DFT results

Calculations on monoclinic YInSc$_{2}$B$_{2}$N$_{6}$ in Cm, monoclinic with DFT-PBEsol (remark: doubtful) yield an electron effective mass of 0.56 electron masses. Calculations on tetragonal Ga$_{2}$SiSe in I-42d, tetragonal (-1% biaxial strain in the (100) plane) with DFT-PBEsol yield an energy relative to the unstrained cell of 1.348 meV/atom and a mean in-plane stress, positive in tension of -0.952 GPa. Calculations on hexagonal Hf$_{4}$AsC$_{2}$S in P-6m2, hexagonal with MACE-MPA-0 (machine-learned potential) yield a volume of 15 Å³ per atom. With DFT (LDA), we obtain for tetragonal In$_{2}$CdF$_{4}$ in I4/mmm, tetragonal (remark: without LO-TO splitting) a highest zone-center phonon of 377 cm⁻¹. Calculations on tetragonal CdBeZn$_{2}$O$_{4}$ in I-42m, tetragonal with MS0 yield a hole mass (harmonic mean over directions) of 0.747 m_e. With DFT-PBEsol, we obtain for trigonal CaSr$_{2}$Sb$_{2}$ in P-3m1, trigonal an elastic constant C13 of 21.65 GPa, an elastic constant C33 of 48.58 GPa, an elastic constant C44 of 20.95 GPa, a Poisson's ratio (Hill average) of 0.312, a longitudinal speed of sound in a polycrystal of 3.511 km/s and a transverse speed of sound in a polycrystal of 1.836 km/s. Calculations on cubic RuNiPt$_{2}$ in Fm-3m, cubic (on the lattice of RuNiAl2) with DFT (LDA) yield a calculated band gap of 0.0 eV. Calculations on rhombohedral LuScIn$_{2}$N$_{4}$ in R-3m, rhombohedral with DFT-PBEsol yield a volume of 12 Å³ per atom. With PBEsol+D3(BJ), we obtain for Cu5Ga in Cmmm a density of states within about 0.2 eV of the Fermi level of 0.319 states/eV per atom. Calculations on orthorhombic Mn$_{2}$InB$_{2}$ in Cmmm, orthorhombic with DFT-HSE06 yield a density of states within about 0.4 eV of the Fermi level of 0.219 states/eV per atom, a shear modulus (Hill average) of 93.89 GPa, a Young's modulus (Hill average) of 245.6 GPa, a highest zone-centre vibration of the computed cell of 913.1 cm⁻¹, a Poisson's ratio (Hill average) of 0.308 and a longitudinal speed of sound in a polycrystal of 6.480 km/s. Calculations on monoclinic Sr$_{2}$HfZrO$_{6}$ in Pm, monoclinic with DFT-r2SCAN yield a formation energy of -3.5 eV per atom. Calculations on Ti4NbCo in P4/mmm with DFT-PBEsol yield a volume of 15 Å³ per atom.